Calculated properties

Q: What does TM give for a neutral Ta-on-Zr antisite in ZrTaSeTe3 [P3m1] (24-atom cell)?
A: The electronic DOS in a window of about ±0.4 eV centered on the Fermi energy is 0.499 states/eV per atom.

Q: What does HISS give for the (110) surface of Cd2ZnSSe2 [Cmc21] (18.6 Å film)?
A: The CBM depth below vacuum is 4.33 eV.

Q: What does HSE06+D3 give for an ultrathin sheet of monoclinic As2O3 [C2, no. 5] (2 layers thick)?
A: The CBM depth below vacuum is 1.64 eV.

Q: What does GGA-PBEsol give for Fe_V (site 2 of 2) in hexagonal V2Ir3Pt3 [P-6m2, no. 187] (substitution level 1/6)?
A: The energy of substitution is 1.60 eV.

Task: estimate the r²SCAN+SOC result for trigonal TaMo5(11-20) [P-3m1, no. 164] (8.9 Å slab) (remark: doubtful).
Answer: electronic DOS in a window of about ±0.2 eV centered on the Fermi energy 0.686 states/eV per atom

Task: estimate the r²SCAN+rVV10 result for tetragonal Zr2Ni2Sn(100) [P4_2/mnm, no. 136] (7.0 Å slab) (remark: doubtful: it includes the strain energy of another functional's geometry).
Answer: surface energy γ 2.22 J/m^2

Q: What does SevenNet-0 (machine-learned potential) give for Fe2Se3 [R-3c]?
A: The ΔH_f is -0.27 eV/atom.

Q: What does HSE give for a neutral In vacancy in Ti6In2N [P-3m1] (27-atom cell, from the pure elements) (remark: doubtful: it includes the strain energy of another functional's geometry)?
A: The ΔE_f is 4.29 eV.

Q: What does PET-OMAD-S (machine-learned potential) give for neutral C_i in tetragonal ScZr4In5 [P4/mmm, no. 123] (40 atoms per supercell, pure elements as reference)?
A: The ΔE_f is -0.07 eV.

Task: estimate the BEEF-vdW result for trigonal SrSiV2O8(10-10) [P-3, no. 147] (4.6 Å slab).
Answer: VBM depth below vacuum 7.58 eV

Task: estimate the HSE result for Si_B in monoclinic AgBO2 [C2/m, no. 12] (substitution level 1/8).
Answer: calculated widest gap in the density of states around E_F 2.583 eV

Q: What does HSE give for Th2NBiO [I-4m2]?
A: The calculated bandgap energy is 0.85 eV.

Q: What does GGA-PBEsol give for orthorhombic BeZnTeSe [Pmc2_1, no. 26]?
A: The aggregate compressional wave velocity V_P is 4.502 km/s, the transverse elastic wave velocity in the polycrystal is 2.529 km/s and the Θ_D (elastic) is 298.4 K.

Task: estimate the SG4 result for the (110) surface of MgRu2Al3 [P4/mmm] (8.7 Å film).
Answer: electronic DOS in a window of about ±0.2 eV centered on the Fermi energy 0.530 states/eV per atom

Task: estimate the MS-B86bl result for a neutral P vacancy (site 4 of 6) in In3Ga5P8 [Pmm2] (32-atom cell, from the pure elements) (remark: doubtful: it includes the strain energy of another functional's geometry).
Answer: ΔE_f 3.16 eV

Q: What does GGA-PBEsol give for MgAu4Zn2Al [R-3m] (remark: without LO-TO splitting)?
A: The ω_max(Γ) is 268 cm⁻¹.

Q: What does r²SCAN give for monoclinic Cu2Ni3Sn2(010) [Cm, no. 8] (9.7 Å slab)?
A: The average nearest-neighbor distance is 2.432 Å, the film thickness measured between the outermost atomic centers is 8.074 Å and the closest atom–atom distance is 2.321 Å.

Q: What does BEEF-vdW give for orthorhombic ScZrNi4Ga2 [Amm2, no. 38]?
A: The electronic DOS in a window of about ±0.4 eV centered on the Fermi energy is 0.638 states/eV per atom.

Task: estimate the GGA-PBEsol result for trigonal MgPbSnSe3(11-20) [P3m1, no. 156] (6.2 Å slab).
Answer: surface energy γ 0.54 J/m^2

Task: estimate the r²SCAN result for neutral V_Br (2-fold site) in monoclinic RbTaSBr4 [C2, no. 5] (28 atoms per supercell, pure elements as reference) (remark: doubtful: it includes the strain energy of another functional's geometry).
Answer: ΔE_f 2.76 eV

Task: estimate the r²SCAN+D3(BJ)-ATM result for a neutral Te vacancy (site 5 of 5) in HfTi4Te10 [P-3m1] (45-atom cell).
Answer: electronic DOS in a window of about ±0.4 eV centered on the Fermi energy 0.514 states/eV per atom

Task: estimate the r²SCAN result for neutral V_Ta (site 2 of 3) in rhombohedral TiTa5C3 [R3, no. 146] (36 atoms per supercell, pure elements as reference).
Answer: ΔE_f 5.70 eV

Task: estimate the vdW-DF-C09 result for Re substituting for Se (site 1 of 2) in ε-InSe [P-6m2] (1 in 16).
Answer: total magnetic moment per cell 3 μB and max. atomic spin moment m_s 2.507 μB

Q: What does rVV10 give for P substituting for Se (site 4 of 4) in Pt5SSe4Te5 [P3m1] (1 in 12)?
A: The electronic DOS in a window of about ±0.4 eV centered on the Fermi energy is 0.398 states/eV per atom.